Simulation summary

crystal	symmetry	system	method	result
ZnAl$_4$Sb$_4$S	R3m	-	DFT (PBEsol)	lowest optical phonon frequency at Γ (imaginary shown as negative) 36.85 1/cm
Pt3IrSi2	P-4m2	-	HSE12s	lowest optical phonon frequency at Γ (imaginary shown as negative) 96.19 1/cm
Hg$_5$S$_3$Te$_2$	Imm2	-	PET-OMat-S (machine-learned potential)	lowest optical phonon frequency at Γ (imaginary shown as negative) 15.52 1/cm
LaHfNbO$_6$	P$\bar{3}$1c	biaxially strained by +0.5% in the (0001) plane	r2SCAN meta-GGA	lowest optical phonon frequency at Γ (imaginary shown as negative) 66.55 1/cm; mean electronic dielectric constant ε$_∞$ 4.319; isotropically averaged refractive index n(λ → ∞) 2.078; refractive index difference n$_e$ − n$_o$ -0.189
Ta$_3$Te$_4$	P6$_3$/m	-	HSE06 hybrid DFT	lowest optical phonon frequency at Γ (imaginary shown as negative) 49.60 1/cm
Ca$_3$Sn$_2$PbTe$_6$	C2/m	biaxially strained by -0.5% in the (001) plane	DFT (PBEsol)	lowest optical phonon frequency at Γ (imaginary shown as negative) 30.68 1/cm
CsMgAuSe$_2$	P2/c	-	r2SCAN meta-GGA	lowest optical phonon frequency at Γ (imaginary shown as negative) 32.75 1/cm; mean electronic dielectric constant ε$_∞$ 4.658; isotropically averaged refractive index n(λ → ∞) 2.158
Pb$_2$CdSnTe$_4$	P4mm	biaxially strained by -0.8% in the (110) plane	r2SCAN meta-GGA	lowest optical phonon frequency at Γ (imaginary shown as negative) -43.98 1/cm
PbSi6C7	R3m	-	DFT (PBEsol)	lowest optical phonon frequency at Γ (imaginary shown as negative) 62.50 1/cm
ZrCdGa2	P4/mmm	at 1.5 GPa	PET-MAD-S 1.6 (machine-learned potential)	lowest optical phonon frequency at Γ (imaginary shown as negative) 107.6 1/cm
In$_2$GeTe	I$\bar{4}$2d	-	PET-MAD-S 1.6 (machine-learned potential)	lowest optical phonon frequency at Γ (imaginary shown as negative) 39.29 1/cm
Ba2CrO4	I4/mmm	-	r2SCAN meta-GGA	lowest optical phonon frequency at Γ (imaginary shown as negative) 102.4 1/cm